We ran HSE06 on α-SnSe and found that its computed minimum direct band gap is 1.02 eV. In the lab, it shows a smallest direct gap of 1.2 eV (orthorhombic, 300 K).